{"compound": "reaction SiHCl3* → SiHCl2* + Cl* on Si-terminated MnP-type RhSi(011) (axes b < a < c) precovered with 7.6 Cl per nm²", "system": "cell cross-section 1.58 nm^2", "method": "rev-vdW-DF2", "remark": "the layer rearranges into a higher form than its reference, and a lower one may exist", "Cl–Si distance in the transition state, breaking bond [Å]": 2.38, "TS imaginary mode frequency with a frozen slab (absolute value) [cm^-1]": 97, "Bader charge on the adsorbate in the transition state (net) [e]": -0.14, "ΔZPE‡ (forward) [eV]": -0.03}
{"compound": "surface reaction SiBr3Cl_ads → SiBr3_ads + Cl_ads on tetragonal MoSi2(110) terminated by both Mo and Si atoms", "method": "rev-vdW-DF2", "remark": "the barrier may be too low, as DFT didn't follow the whole path", "Cl–Si distance in the transition state, breaking bond [Å]": 3.82, "TS imaginary mode frequency with a frozen slab (absolute value) [cm^-1]": 8, "Bader charge on the adsorbate in the transition state (net) [e]": -1.01, "ΔZPE‡ (forward) [eV]": -0.01}